DFT results

| Compound | Symmetry | System | Theory | Energy of formation [eV/atom] |
|---|---|---|---|---|
| Sn<sub>2</sub>In<sub>2</sub>AuSb | P2/m | superlattice with a 1 + 1 repeat | PBEsol | -0.05 |